{"compound": "(011)-oriented orthorhombic ordered Sr₁.₅Ca₁.₅Au₂ surface", "space_group": "Amm2", "system": "Ca-terminated, with Au and Sr beneath", "method": "DFT-r2SCAN", "WF [eV]": 2.73}
{"compound": "tetragonal CuInSiS₄", "space_group": "I4̄", "system": "In_Si", "method": "r2SCAN with HSE06 band edges", "remark": "further charges may be stable", "E_ZPL (electron capture, initial charge 0) [eV]": 2.09, "Franck–Condon relaxation energy on electron trapping by the 0 charge state [eV]": 0.24, "average phonon energy ⟨ħω⟩ for electron trapping at a defect of charge 0 [meV]": 32, "lower bound on the Huang–Rhys factor S for electron capture in charge state 0": 7.4, "classical barrier for electron capture by multiphonon emission at a center of charge 0 [eV]": 3.59, "free-to-bound emission peak (radiative electron capture, initial q = 0) [eV]": 1.85}
{"compound": "Y6IrO12", "space_group": "R-3", "system": "(0001) surface, ending in 3 O over 3 O and 3 Y", "method": "DFT-r2SCAN", "perpendicular relaxation of the outermost oxygen atoms away from the slab's central plane [Å]": -0.13}
{"compound": "hexagonal Bi₂Si₃O₉", "space_group": "P6₃/m", "system": "Al_Si", "method": "r2SCAN with HSE06 band edges", "remark": "further charges may be stable", "(0/-1) defect level above the top of the valence band [eV]": 1.01, "(0/-1) defect level below the bottom of the conduction band [eV]": 4.08}
{"compound": "orthorhombic ordered ZnSn₀.₅Si₀.₅N₂", "space_group": "Pmn2₁", "system": "Sn_Zn, assuming phase equilibrium with the bulk decomposition products", "method": "r2SCAN with HSE06 band edges", "remark": "further charges may be stable", "E_f(q = +2, EF = E_VBM) [eV]": -1.57}
{"compound": "(110)-oriented orthorhombic HgCd₂O₃ surface", "space_group": "Imm2", "system": "terminated by half a plane of O, with Cd, O and Cd beneath and, on the other side, terminated by half a plane of O, with Hg beneath", "method": "DFT-r2SCAN", "average surface energy [J/m^2]": 0.82, "mean tensile surface stress τ (in-plane average) [N/m]": 0.0}
{"compound": "cubic scandium oxide", "system": "Si_Sc-Si_Sc complex", "method": "DFT-HSE06", "complex binding energy (isolated defects minus complex) for Si_Sc⁺¹ + Si_Sc⁺¹ + h⁺ ⇌ (Si_Sc–Si_Sc)⁺³ [eV]": 0.65, "complex binding energy (isolated defects minus complex) for Si_Sc⁺¹ + Si_Sc⁺¹ ⇌ (Si_Sc–Si_Sc)⁺² [eV]": 0.22, "complex binding energy (isolated defects minus complex) for Si_Sc⁻¹ + Si_Sc⁺¹ ⇌ (Si_Sc–Si_Sc)⁰ [eV]": 0.58, "complex binding energy (isolated defects minus complex) for Si_Sc⁻¹ + Si_Sc⁻¹ ⇌ (Si_Sc–Si_Sc)⁻² [eV]": 0.55}
{"compound": "(111)-oriented orthorhombic Nb₂Co₇ surface", "space_group": "Fmmm", "system": "terminated by half a plane of Co, with Nb beneath", "method": "DFT-r2SCAN", "perpendicular relaxation of the outermost cobalt atoms away from the slab's central plane [Å]": 0.06}
{"compound": "ZnAlAsSe", "space_group": "R3m", "method": "DFT-r2SCAN", "volume per atom [Å3/atom]": 22.8}
{"compound": "monoclinic WO₃ (tungsten trioxide)", "space_group": "P2₁/c", "system": "Si_W", "method": "r2SCAN with HSE06 band edges", "number of unpaired electrons (q = +1)": 1, "number of unpaired electrons (q = 0)": 0.00, "number of unpaired electrons (q = -2)": 0.00}
{"compound": "quartz (silica)", "space_group": "P3₂21", "system": "S_O", "method": "DFT-HSE06", "(+1/0) defect level above the top of the valence band [eV]": 1.55, "(+1/0) defect level below the bottom of the conduction band [eV]": 6.23}
{"compound": "(101̄0)-oriented hexagonal BaIrAl₉ surface", "space_group": "P6₃/mmc", "system": "terminated by half a plane of Ba, with Al beneath", "method": "DFT-r2SCAN", "WF [eV]": 2.53}
{"compound": "(101̄)-oriented monoclinic Ba₂CaSnS₄ surface", "space_group": "P2/m", "system": "BaCaS₂-terminated, with S beneath, from the bulk band edges", "method": "DFT-HSE06", "conduction band minimum below the vacuum level [eV]": 1.63}
{"compound": "(010)-oriented monoclinic MgZn₂O₃ surface", "space_group": "Cc", "system": "MgZnO₂-terminated, with MgZnO₂ beneath, from the bulk band edges", "method": "DFT-r2SCAN", "ionization potential (IP) [eV]": 5.78}
{"compound": "K2HgO2", "space_group": "I4/mmm", "system": "(001) surface, ending in K over O", "method": "DFT-r2SCAN", "direction-averaged surface stress (tensile positive) [N/m]": 0.7}
{"compound": "SrPtIn2", "space_group": "Cmcm", "system": "neutral Sr vacancy, Sr-rich", "method": "DFT-r2SCAN", "ΔEf without atomic relaxation [eV]": 2.79, "change in total magnetization [μ_B]": 0.0}
{"compound": "cubic ordered Cd₀.₁₂₅Zn₀.₈₇₅Se", "space_group": "F4̄3m", "system": "V_Zn⁰, 24g position, fractional coordinates 0.0, 0.25, 0.25, Zn-rich chemical potential", "method": "DFT-r2SCAN", "ΔEf without atomic relaxation [eV]": 3.88}
{"compound": "(110)-oriented cubic Cs₂KMoF₆ surface", "space_group": "Fm3̄m", "system": "terminated by 2 F, with Cs₂KMoF₂ beneath", "method": "r2SCAN+U", "perpendicular relaxation of the outermost fluorine atoms away from the slab's central plane [Å]": -0.23}
{"compound": "monoclinic AlTaO₄ (aluminum tantalate)", "space_group": "C2/m", "system": "small electron polaron", "method": "DFT-r2SCAN", "energy gain of the trapped state over the delocalized state [eV]": 0.38, "level depth from the CBM (E_CBM − E) [eV]": 1.28, "strain energy of the distorted lattice [eV]": 0.90, "activation energy for hopping [eV]": 0.12}
{"compound": "scheelite-type potassium pertechnetate", "space_group": "I4₁/a", "system": "Ba_K", "method": "r2SCAN with HSE06 band edges", "remark": "further charges may be stable; Its formation energy is below zero at every Fermi level, so either the crystal takes up this defect in bulk, or a competing phase that would limit it isn't listed", "PL FWHM (300 K, hole capture, initial charge 0) [eV]": 0.65}
{"compound": "Si (silicon)", "system": "Sn_Si-Feᵢ complex", "method": "DFT-r2SCAN", "(+1/0) defect level above the top of the valence band [eV]": 0.28}
{"compound": "Y5Ir2", "space_group": "C2/c", "system": "(110) surface, ending in Y over Ir", "method": "DFT-r2SCAN", "perpendicular relaxation of the outermost yttrium atoms away from the slab's central plane [Å]": -0.32}
{"compound": "cubic SrY₂O₄ (strontium yttrium oxide)", "space_group": "Fd3̄m", "system": "V_Sr", "method": "r2SCAN with HSE06 band edges", "(+4/+3) defect level above the top of the valence band [eV]": 0.37, "(+4/+3) defect level below the bottom of the conduction band [eV]": 4.91, "(-1/-2) defect level above the top of the valence band [eV]": 1.80, "(-1/-2) defect level below the bottom of the conduction band [eV]": 3.48}
{"compound": "KAsO3", "space_group": "P212121", "system": "(010) surface, ending in O over O, from the bulk band edges", "method": "DFT-HSE06", "ionization potential (IP) [eV]": 9.13}
{"compound": "YVₓMn₁₋ₓO₃ (x = 0.75)", "space_group": "Pnma", "system": "chemically disordered alloy", "method": "DFT-HSE06", "calculated Eg [eV]": 1.39}
{"compound": "ScTeSe", "space_group": "Cmcm", "system": "(010) surface, ending in Te over ScSe", "method": "r2SCAN+rVV10", "E_surf [J/m^2]": 0.74}
{"compound": "orthorhombic ordered Mg₀.₇₅Zn₀.₂₅O", "space_group": "Pmmm", "system": "V_Zn", "method": "DFT-HSE06", "(-1/-2) defect level above the top of the valence band [eV]": 0.61, "(-1/-2) defect level below the bottom of the conduction band [eV]": 4.27}
{"compound": "(100)-oriented monoclinic Zr₂Nb₂C₃ surface", "space_group": "C2/m", "system": "terminated by half a plane of C, with Zr beneath", "method": "DFT-r2SCAN", "perpendicular relaxation of the outermost carbon atoms away from the slab's central plane [Å]": -0.23}
{"compound": "orthorhombic ordered Cd₀.₅Zn₀.₅S", "space_group": "Pmc2₁", "system": "V_Zn⁰, μ_Zn at the Zn-rich limit", "method": "DFT-r2SCAN", "change in total magnetization [μ_B]": 0.0}
{"compound": "wurtzite MgSe", "space_group": "P63mc", "system": "interstitial Mg, in the growth that favours it most", "method": "r2SCAN+rVV10 with HSE06 band edges", "remark": "further charges may be stable", "energy of defect formation with the Fermi level at the gap centre [eV]": 0.21}
{"compound": "(101̄)-oriented triclinic C₁₆H₂₀Cl₂FeMnN₆O₂ surface", "space_group": "P1̄", "system": "terminated by 3 H, with H beneath", "method": "r2SCAN+rVV10", "calculated E_gap at the surface [eV]": 2.59}
{"compound": "orthorhombic BeSnAsP", "space_group": "I2₁2₁2₁", "system": "Cr_Sn", "method": "r2SCAN with HSE06 band edges", "remark": "further charges may be stable", "emission FWHM at room temperature for electron capture in charge state 0 [eV]": 0.27}